Compound; Symmetry; Method; Computed monolayer bandgap Eg [eV]
MnSiS4; C2/m; hybrid DFT (HSE06); 1.43